{"formula": "gaseous HtBu-amd", "case": "name: N,N'-di-tert-butylacetamidine", "xc": "binary-encounter-Bethe (BEB) theory on Hartree-Fock orbitals with an ωB97M-V threshold", "remark": "not checked against measurements", "incident electron energy at maximum ionization cross section [eV]": 76}